a-SiO2 (4.1 OH/nm²), band of the rock of CH2 bonded to two C (mixed with the rock of CH3 bonded to C; one mode per cell) at the reacting site before the step O-H* + O-Ru(EtCp)* → (O)2Ru* + EtCpH (earlier: Ru(EtCp)(dmpd) binds at O-H and loses dmpd as Hdmpd; dmpd = 2,4-dimethylpentadienyl), cell covering 1.5 square nanometres by r2SCAN+rVV10 (remark: such values missed their lab check in r2SCAN+rVV10; one small patch, and a learned potential made the glass) -> harmonic wavenumber 793 cm-1, harmonic wavenumber with D in place of H 607 cm-1